Computed values

Co2HfGa in P4/mmm | RPA@PBEsol (remark: doubtful: it includes the strain energy of another functional's geometry) | enthalpy of mixing ΔH_mix from the Pm-3m end members CoGa and CoHf: -66.78 meV/atom